Within DFT (r2SCAN), Ag3SeF (R3) is found to have a distance to the next valence band of 0.40 eV. Within r²SCAN+rVV10, RaAtF (P4/nmm) is found to have a distance to the next valence band of 0.00 eV.